We ran a collision-limit estimate on ωB97M(2)//PBE0-D3(BJ) on the gas-phase reaction W(CO)5(N2) → W(CO)5 + N2 (remark: not checked against measurements) and found that its log10 of an upper bound on the high-pressure rate constant in s⁻¹ (200 °C) is 6.3, its log10 of an upper bound on the high-pressure rate constant in s⁻¹ (300 °C) is 8.2 and its log10 of an upper bound on the high-pressure rate constant in s⁻¹ (400 °C) is 9.6. We ran a collision-limit estimate on CCSD(T)//PBE0-D3(BJ) on the gas-phase reaction NbF5(NH3) → NbF5 + NH3 (remark: not checked against measurements) and found that its log10 of an upper bound on the high-pressure rate constant in s⁻¹ (200 °C) is 4.2, its log10 of an upper bound on the high-pressure rate constant in s⁻¹ (300 °C) is 6.5 and its log10 of an upper bound on the high-pressure rate constant in s⁻¹ (400 °C) is 8.1. When the gas-phase reaction NCl2 → NCl + Cl is calculated with a collision-limit estimate on PBE0-D3(BJ) (remark: not checked against measurements), the log10 of an upper bound on the high-pressure rate constant in s⁻¹ (200 °C) is -5.6, the log10 of an upper bound on the high-pressure rate constant in s⁻¹ (300 °C) is -1.8 and the log10 of an upper bound on the high-pressure rate constant in s⁻¹ (400 °C) is 0.8. We ran a collision-limit estimate on ωB97M-V//PBE0-D3(BJ) on the gas-phase reaction Cu(nacnac)2 → Cu(nacnac) + nacnac (nacnac: N,N'-dimethyl-2,4-pentanediiminato) (remark: not checked against measurements) and found that its log10 of an upper bound on the high-pressure rate constant in s⁻¹ (200 °C) is -6.5, its log10 of an upper bound on the high-pressure rate constant in s⁻¹ (300 °C) is -1.6 and its log10 of an upper bound on the high-pressure rate constant in s⁻¹ (400 °C) is 1.8.